Computed values

Compound	Symmetry	Functional	Energy of mixing from SiC and GeC in the F-43m structure [meV/atom]
SiGe3C4	P-43m	PET-OMAD-S (machine-learned potential)	10.59